According to HISS, Mo in an interstitial position (Mo(i)) in 4H-SiC in #186 (net spin 1 μB at charge +1 and 0 μB at charge 0) (remark: such barriers missed their lab check, and real ones can be far lower) has a classical capture barrier from the configuration-coordinate curves (electron capture at charge +1) of 0.96 eV, a Marcus capture barrier (electron capture at charge +1) of 0.53 eV and a Marcus capture barrier (hole capture at charge 0) of 2.37 eV.
At the DFT (r2SCAN) level, an O self-interstitial (O(i)) in low quartz (SiO2) (net spin 0 μB at charge 0 and 1 μB at charge -1) (remark: a lower electronic state was found; from an extrapolated curve; such barriers missed their lab check, and real ones can be far lower) shows a classical capture barrier from the configuration-coordinate curves (electron capture at charge 0) of 0.22 eV, a Marcus capture barrier (electron capture at charge 0) of 0.03 eV and a Marcus capture barrier (hole capture at charge -1) of 0.08 eV.
At the DFT (r2SCAN) level, Ir in an interstitial position (Ir(i)) in β-Si3N4 (net spin 1 μB at charge 0 and 0 μB at charge -1) (remark: the carrier changes its orbital on the way; such barriers missed their lab check, and real ones can be far lower) shows a classical capture barrier from the configuration-coordinate curves (electron capture at charge 0) of 0.50 eV, a Marcus capture barrier (electron capture at charge 0) of 0.19 eV and a Marcus capture barrier (hole capture at charge -1) of 0.23 eV.
At the DD-r2SCAN level, the vacancy–Sn complex (V(O)–Sn(Ga)) in InGaZnO4 in #10 (with its cations ordered, on the O site with 2 Ga + 2 Zn neighbours at a mean 1.99 Å, net spin 1 μB at charge +2 and 0 μB at charge +1) (remark: one charge is never the lowest (negative U); the pair isn't bound at some charges; such barriers missed their lab check, and real ones can be far lower) shows a classical capture barrier from the configuration-coordinate curves (electron capture at charge +2) of 0.47 eV, a Marcus capture barrier (electron capture at charge +2) of 0.41 eV, a classical capture barrier from the configuration-coordinate curves (hole capture at charge +1) of 0.09 eV and a Marcus capture barrier (hole capture at charge +1) of 0.07 eV.
At the hybrid DFT (HSE06) level, Zn on Ga's site in wurtzite GaN in P63mc (net spin 1 μB at charge 0 and 0 μB at charge -1) (remark: from an extrapolated curve; such barriers missed their lab check, and real ones can be far lower) shows a classical capture barrier from the configuration-coordinate curves (hole capture at charge -1) of 0.00 eV and a Marcus capture barrier (hole capture at charge -1) of 0.00 eV.
According to HISS, Ir in an interstitial position (Ir(i)) in monoclinic HfO2 in #14 (net spin 1 μB at charge 0 and 0 μB at charge -1, in a metastable form at charge -1) (remark: one charge is never the lowest (negative U); from an extrapolated curve; such barriers missed their lab check, and real ones can be far lower) has a classical capture barrier from the configuration-coordinate curves (electron capture at charge 0) of 0.02 eV.
At the DD-r2SCAN level, H in an interstitial position (H(i)) in monoclinic ZrO2 (net spin 1 μB at charge 0 and 0 μB at charge -1, in a metastable form at charge 0) (remark: one charge is never the lowest (negative U); the host also self-traps holes; such barriers missed their lab check, and real ones can be far lower) shows a classical capture barrier from the configuration-coordinate curves (hole capture at charge -1) of 0.53 eV and a Marcus capture barrier (hole capture at charge -1) of 0.19 eV.
According to DD-r2SCAN, Ti in an interstitial position (Ti(i)) in diamond cubic Si (net spin 2 μB at charge +2 and 3 μB at charge +1) (remark: this level is far from its measurements; from an extrapolated curve; such barriers missed their lab check, and real ones can be far lower) has a classical capture barrier from the configuration-coordinate curves (hole capture at charge +1) of 0.00 eV.
At the DD-r2SCAN level, P on the O site (P(O)) in alpha-Al2O3 (net spin 1 μB at charge 0 and 0 μB at charge -1) (remark: such barriers missed their lab check, and real ones can be far lower) shows a classical capture barrier from the configuration-coordinate curves (electron capture at charge 0) of 2.33 eV and a Marcus capture barrier (electron capture at charge 0) of 2.34 eV.
According to hybrid DFT (HSE06), Li on Zn's site in wurtzite ZnO in P63mc (net spin 1 μB at charge 0 and 0 μB at charge -1) (remark: this level is far from its measurements; such barriers missed their lab check, and real ones can be far lower) has a classical capture barrier from the configuration-coordinate curves (electron capture at charge 0) of 0.38 eV.
At the DD-r2SCAN level, As on the O site (As(O)) in monoclinic Ga2O3 (on the O site with 3 Ga neighbours at a mean 1.91 Å, net spin 1 μB at charge 0 and 0 μB at charge -1) (remark: one charge is never the lowest (negative U); the host also self-traps holes; from an extrapolated curve; such barriers missed their lab check, and real ones can be far lower) shows a classical capture barrier from the configuration-coordinate curves (hole capture at charge -1) of 1.82 eV.
According to DFT (r2SCAN), W on the Hf site (W(Hf)) in HfZrO4 in #7 (net spin 0 μB at charge +2 and 1 μB at charge +1) (remark: the host also self-traps holes; such barriers missed their lab check, and real ones can be far lower) has a classical capture barrier from the configuration-coordinate curves (hole capture at charge +1) of 0.80 eV and a Marcus capture barrier (hole capture at charge +1) of 0.73 eV.